DFT results

Compound & Space group & System & Theory & Result \\
\hline
rhombohedral As3 Ga4 In1 Sb2 & R3m & Ge_Ga center (next to 3 As and 1 Sb), 1 of 12 replaced & DFT-HSE06 & mean density of states in a window of roughly ±0.4 eV centred on EF 0.090 states/eV per atom \\
orthorhombic Mo1 V1 & Pmmn & (010) surface plane, film thickness 13.0 Å & r²SCAN+SOC & vacuum work function 4.70 eV \\
tetragonal Al1 Au2 Ti1 & P4/mmm & (110) surface plane, film thickness 4.3 Å & DFT-PBEsol & net magnetization 0.28 μ_B/atom \\
monoclinic Bi2 Ni3 Te2 & C2/m & (110) surface plane, film thickness 11.3 Å & vdW-DF3-opt1 & vacuum work function 4.57 eV \\
triclinic F6 Ga1 Pd1 & P-1 & - & PET-MAD-S 1.6 (machine-learned potential) & frequency of the lowest Γ-point optical mode (negative values denote imaginary frequencies) 137.8 cm^-1 \\
trigonal C1 Si6 Sn1 & P3m1 & - & DFT-r2SCAN & a-axis lattice constant 3.748 Å; lattice constant c 12.62 Å \\
rhombohedral Sn4 Ti7 & R-3m & - & DFT-HSE06 & theoretical electronic band gap 0.00 eV \\
hexagonal Co12 P7 Zr2 & P-6 & - & optPBE-vdW & mean density of states in a window of roughly ±0.4 eV centred on EF 0.752 states/eV per atom; spin polarization near the Fermi level -16.43 %; maximum site-projected spin moment 0.763 μ_B \\